Calculated properties

B4 AlN with 4.17% cation deficiency and 4.17% nitrogen deficiency in the form of charge-compensating vacancies, stress-free, Al46N46 cell
functional: r2SCAN+rVV10
volume per cation site: 21.03 Å³
c/a ratio: 1.594
mean internal parameter u: 0.3966

antipolar orthorhombic (Pbca) ZrO2 with Y on 12.5% of the cation sites and Nb on 12.5% of the cation sites, stress-free, one quasi-random Zr24Y4Nb4O64 cell
functional: r2SCAN+rVV10
volume per cation site: 33.86 Å³

polar orthorhombic (Pca21) HfO2 with Nb on 6.25% of the cation sites and N on 3.12% of the anion sites, stress-free, one quasi-random Hf30Nb2O62N2 cell, uniform polarization reversal with the polar and spacer layers swapping roles
functional: r2SCAN+rVV10
volume per cation site (at the transition state): 35.06 Å³
calculated band gap (at the transition state): 3.83 eV

tetragonal P42/nmc ZrO2, clamped to the polar phase's (011) plane at 0% biaxial strain, in its own lowest orientation
functional: r2SCAN+rVV10
volume per cation site: 33.92 Å³
mean in-plane stress (positive if tensile): 1.8 GPa

polar orthorhombic (Pca21) Hf0.5Zr0.5O2 with Ca on 6.25% of the cation sites and W on 6.25% of the cation sites, stress-free, one quasi-random Hf14Zr14Ca2W2O64 cell, uniform polarization reversal with oxygen crossing the cation planes, through Pbcm
functional: r2SCAN+rVV10
volume per cation site (at the transition state): 32.90 Å³
calculated band gap (at the transition state): 2.80 eV

wurtzite GaN with B on 8.33% of the cation sites, (0001) film at -2% biaxial strain, one quasi-random Ga44B4N48 cell, uniform polarization reversal through the layered hexagonal structure
functional: r2SCAN+rVV10
volume per cation site (at the transition state): 22.95 Å³
c/a ratio (at the transition state): 1.845
calculated band gap (at the transition state): 2.48 eV

Hf0.5Zr0.5O2 in the tetragonal P42/nmc structure with Y replacing 6.25% of the cations, charge-balanced by vacancies on 1.56% of the O sites, clamped to the polar phase's (001) plane at 0% biaxial strain, in its own lowest orientation, one quasi-random Hf15Zr15Y2O63 cell
functional: r2SCAN+rVV10
remark: the tetragonal cell is distorted, and is tetragonal only on average
volume per cation site: 33.87 Å³
mean in-plane stress (positive if tensile): 1.3 GPa

wurtzite GaN with Zn on 8.33% of the cation sites and Si on 8.33% of the cation sites, (0001) film at -2% biaxial strain, one quasi-random Ga40Zn4Si4N48 cell
functional: r2SCAN+rVV10
volume per cation site: 21.67 Å³
c/a ratio: 1.681
mean internal parameter u: 0.3713
mean in-plane stress (positive if tensile): -9.6 GPa

antipolar o-ZrO2 (Pbca) with 3.12% Mg cation substitution compensated by 1.56% vacancies on the O sublattice, clamped to the polar phase's (001) plane at -1% biaxial strain, in its own lowest orientation, one quasi-random Zr31MgO63 cell
functional: r2SCAN+rVV10
volume per cation site: 33.37 Å³
mean in-plane stress (positive if tensile): -3.0 GPa

wurtzite AlN with In on 33.3% of the cation sites, (0001) film at 0% biaxial strain, one quasi-random Al32In16N48 cell
functional: r2SCAN+rVV10
volume per cation site: 23.78 Å³
c/a ratio: 1.612
mean internal parameter u: 0.3797
mean in-plane stress (positive if tensile): 0.0 GPa

polar orthorhombic (Pca21) HfO2 with Te on 3.12% of the cation sites, stress-free, one quasi-random Hf31TeO64 cell, lowest unconstrained path found for polarization reversal in 32 formula units
functional: r2SCAN+rVV10
volume per cation site (at the transition state): 33.05 Å³
calculated band gap (at the transition state): 3.97 eV

wurtzite ZnO with Mg on 33.3% of the cation sites, (0001) film at -3% biaxial strain, one quasi-random Zn32Mg16O48 cell
functional: r2SCAN+rVV10
volume per cation site: 22.72 Å³
c/a ratio: 1.692
mean internal parameter u: 0.3678
mean in-plane stress (positive if tensile): -6.9 GPa

w-AlN:Sc with Sc at 50% of cation sites, (0001) film at -2% biaxial strain, one quasi-random Al24Sc24N48 cell, uniform polarization reversal through the layered hexagonal structure
functional: r2SCAN+rVV10
volume per cation site (at the transition state): 21.61 Å³
c/a ratio (at the transition state): 1.368
calculated band gap (at the transition state): 1.27 eV

GaN:Mg,O (layered hexagonal, planarity enforced, Mg = 8.33% of cations, O = 8.33% of anions), stress-free, one quasi-random Ga44Mg4N44O4 cell
functional: r2SCAN+rVV10
volume per cation site: 22.19 Å³
c/a ratio: 1.398

Hf0.25Zr0.75O2 in the tetragonal P42/nmc phase with 6.25% cerium substitution on the cation sublattice, stress-free, one quasi-random Zr23Hf7Ce2O64 cell
functional: r2SCAN+rVV10
volume per cation site: 33.84 Å³

HfO2:Ce (Pca2₁, Ce on 6.25% of cation sites), (111) film at +3% biaxial strain, one quasi-random Hf30Ce2O64 cell, uniform polarization reversal with the polar and spacer layers swapping roles
functional: r2SCAN+rVV10
volume per cation site (at the transition state): 36.05 Å³
calculated band gap (at the transition state): 2.41 eV